- K3Mg2ZnAs3O12 (space group C2): r²SCAN energy of mixing from KMgAsO4 and KZnAsO4 in the I-4 structure -0.005 meV/atom